Calculated properties

BP (F-43m) with Si on 1.56% of the P sites (6.7×10²⁰ cm⁻³), periodic array of neutral dopants, at the undoped r2SCAN lattice, no spin-orbit coupling | LAK on r2SCAN geometries (remark: not checked against measurements) | doped-to-undoped band velocity ratio at the Fermi surface, corrected for supercell band folding: 0.95 | spectral weight of the band crossing E<sub>F</sub> after unfolding: 88 % | Si contribution to the band at the Fermi level: 3.5 % | projected weight of the undoped band on the atom to be replaced, at the Fermi surface: 0.9 %
AlAs (F-43m) at a substitutional Si doping level of 3.4×10²⁰ cm⁻³ (Al-site dopant fraction x = 1.56%), neutral dopants arranged periodically, fixed undoped r2SCAN cell, without spin-orbit interaction | TASK on r2SCAN geometries (remark: not checked against measurements) | doped-to-undoped band velocity ratio at the Fermi surface, corrected for supercell band folding: 0.93 | spectral weight of the band crossing E<sub>F</sub> after unfolding: 88 % | Si contribution to the band at the Fermi level: 8.4 % | projected weight of the undoped band on the atom to be replaced, at the Fermi surface: 0.9 %
GaP (F-43m) at a substitutional S doping level of 3.9×10²⁰ cm⁻³ (P-site dopant fraction x = 1.56%), neutral dopants arranged periodically, fixed undoped r2SCAN cell, without spin-orbit interaction | LAK on r2SCAN geometries (remark: not checked against measurements) | doped-to-undoped band velocity ratio at the Fermi surface, corrected for supercell band folding: 0.99 | spectral weight of the band crossing E<sub>F</sub> after unfolding: 81 % | S contribution to the band at the Fermi level: 3.6 % | projected weight of the undoped band on the atom to be replaced, at the Fermi surface: 0.6 %
InSb (F-43m) at a substitutional Al doping level of 4.5×10²⁰ cm⁻³ (In-site dopant fraction x = 3.12%), non-SOC calculation, ordered array of charge-neutral dopants, undoped r2SCAN+rVV10 cell parameters | r2SCAN meta-GGA (remark: not checked against measurements) | conduction-band velocity normalised to the undoped value, after correction for supercell folding, at the energy to which one electron per dopant would fill the band: 0.99 | retained spectral weight (unfolded conduction band, at the level for 1 electron/dopant): 99 % | projection of the conduction band onto Al atoms at the Fermi energy for one electron per dopant atom: 0.9 % | projection of the pristine host conduction band onto the atom the dopant replaces, at the Fermi energy assuming one electron per dopant: 1.7 %
3C-SiC (F-43m) with Se on 3.12% of the C sites (1.5×10²¹ cm⁻³), periodic array of neutral dopants, at the undoped r2SCAN lattice, no spin-orbit coupling | LAK on r2SCAN geometries (remark: not checked against measurements; the mass is rough, as the band is strongly mixed) | doped-to-undoped band velocity ratio at the Fermi surface, corrected for supercell band folding: 1.02
AlN (space group P63mc) doped with 3.0×10²¹ cm⁻³ Sn (6.25% of the Al sublattice), neutral dopants arranged periodically, fixed undoped r2SCAN cell, without spin-orbit interaction | TASK on r2SCAN geometries (remark: not checked against measurements; its carriers are neither clearly free nor bound) | conduction-band velocity normalised to the undoped value, after correction for supercell folding, at the energy to which one electron per dopant would fill the band: 0.99 | retained spectral weight (unfolded conduction band, at the level for 1 electron/dopant): 61 % | projection of the conduction band onto Sn atoms at the Fermi energy for one electron per dopant atom: 38 % | projection of the pristine host conduction band onto the atom the dopant replaces, at the Fermi energy assuming one electron per dopant: 5.7 %
Be-substituted BP (F-43m, B-site dopant fraction 6.25%, dopant concentration 2.7×10²¹ cm⁻³), neutral dopants arranged periodically, fixed undoped r2SCAN cell, without spin-orbit interaction | HSE06 on r2SCAN geometries (remark: not checked against measurements) | doped-to-undoped band velocity ratio at the Fermi surface, corrected for supercell band folding: 1 | spectral weight of the band crossing E<sub>F</sub> after unfolding: 81 % | Be contribution to the band at the Fermi level: 6.1 % | projected weight of the undoped band on the atom to be replaced, at the Fermi surface: 2.7 %
P6_3mc InN with a substitutional S_N concentration of 4.5×10²⁰ cm⁻³ (1.39% of N sites), neutral dopants arranged periodically, fixed undoped r2SCAN cell, without spin-orbit interaction | TASK on r2SCAN geometries (remark: not checked against measurements) | doped-to-undoped band velocity ratio at the Fermi surface, corrected for supercell band folding: 1 | spectral weight of the band crossing E<sub>F</sub> after unfolding: 99 % | S contribution to the band at the Fermi level: 0.5 % | projected weight of the undoped band on the atom to be replaced, at the Fermi surface: 0.9 %
GaN (P63mc) with Al on 2.78% of the Ga sites (1.2×10²¹ cm⁻³), periodic array of neutral dopants, at the undoped r2SCAN lattice, no spin-orbit coupling | LAK on r2SCAN geometries (remark: not checked against measurements) | conduction-band velocity normalised to the undoped value, after correction for supercell folding, at the energy to which one electron per dopant would fill the band: 1 | retained spectral weight (unfolded conduction band, at the level for 1 electron/dopant): 100 % | projection of the conduction band onto Al atoms at the Fermi energy for one electron per dopant atom: 0.4 % | projection of the pristine host conduction band onto the atom the dopant replaces, at the Fermi energy assuming one electron per dopant: 1.0 %
Ge (Fd-3m) with Mg on 1.56% of the Ge sites (6.8×10²⁰ cm⁻³), periodic array of neutral dopants, at the undoped r2SCAN lattice, no spin-orbit coupling, conduction band edge taken at L | LAK on r2SCAN geometries (remark: not checked against measurements; the band is ill-defined at some k-points; the mass is rough, as the band is strongly mixed) | doped-to-undoped band velocity ratio at the Fermi surface, corrected for supercell band folding: 0.86
Ia-3 phase of In<sub>2</sub>O<sub>3</sub> with silicon incorporated at 1.56% of its indium sites (4.8×10²⁰ dopants per cm³), periodically repeated neutral dopants, site with 6 O neighbors and point symmetry -3, r2SCAN lattice constants of the pristine host, no SOC | TASK on r2SCAN geometries (remark: not checked against measurements; another form is close in energy, and other methods may prefer it) | doped-to-undoped band velocity ratio at the Fermi surface, corrected for supercell band folding: 1 | spectral weight of the band crossing E<sub>F</sub> after unfolding: 99 % | Si contribution to the band at the Fermi level: 0.4 % | projected weight of the undoped band on the atom to be replaced, at the Fermi surface: 0.9 %
GaP (F-43m) at a substitutional Be doping level of 3.9×10²⁰ cm⁻³ (Ga-site dopant fraction x = 1.56%), neutral dopants arranged periodically, fixed undoped r2SCAN cell, without spin-orbit interaction | TASK on r2SCAN geometries (remark: not checked against measurements) | doped-to-undoped band velocity ratio at the Fermi surface, corrected for supercell band folding: 0.99 | spectral weight of the band crossing E<sub>F</sub> after unfolding: 99 % | Be contribution to the band at the Fermi level: 0.4 % | projected weight of the undoped band on the atom to be replaced, at the Fermi surface: 0.4 %
BAs (F-43m) at a substitutional Mg doping level of 5.7×10²⁰ cm⁻³ (B-site dopant fraction x = 1.56%), neutral dopants arranged periodically, fixed undoped r2SCAN cell, without spin-orbit interaction | HSE06 on r2SCAN geometries (remark: not checked against measurements; the mass is rough, as the band is strongly mixed) | doped-to-undoped band velocity ratio at the Fermi surface, corrected for supercell band folding: 0.79
In2O3 (Ia-3) with Sb on 3.12% of the In sites (9.5×10²⁰ cm⁻³), periodic array of neutral dopants, site beside 6 O, at the undoped r2SCAN lattice, site symmetry -3, no spin-orbit coupling | HSE06 on r2SCAN geometries (remark: not checked against measurements; another form is close in energy, and other methods may prefer it) | doped-to-undoped band velocity ratio at the Fermi surface, corrected for supercell band folding: 1.03 | spectral weight of the band crossing E<sub>F</sub> after unfolding: 84 % | Sb contribution to the band at the Fermi level: 6.8 % | projected weight of the undoped band on the atom to be replaced, at the Fermi surface: 1.7 %
Si-doped InAlP<sub>2</sub> (P-4m2, 6.25% of Al sites substituted, 6.8×10²⁰ cm⁻³), atomically ordered alloy, neutral dopants on a regular lattice, r2SCAN cell of the dopant-free crystal, SOC off | LAK on r2SCAN geometries (remark: not checked against measurements) | doped-to-undoped band velocity ratio at the Fermi surface, corrected for supercell band folding: 0.85 | spectral weight of the band crossing E<sub>F</sub> after unfolding: 72 % | Si contribution to the band at the Fermi level: 9.2 % | projected weight of the undoped band on the atom to be replaced, at the Fermi surface: 1.4 %
HfS2 (P-3m1) with P on 1.04% of the S sites (3.1×10²⁰ cm⁻³), bulk layered crystal, periodic array of neutral dopants, at the undoped r2SCAN+rVV10 lattice, no spin-orbit coupling | TASK on r2SCAN+rVV10 geometries (remark: not checked against measurements) | band velocity relative to the undoped band's, corrected for the dopant array's band folding, valence band, at the level one hole per dopant would reach: 0.95 | retained unfolding weight (valence band, at the level for 1 hole per dopant): 82 % | P contribution to the valence band at the one-hole-per-dopant level: 5.1 % | pristine-crystal projected weight of the VB on the substituted atom at the level one hole per dopant would reach: 1.0 %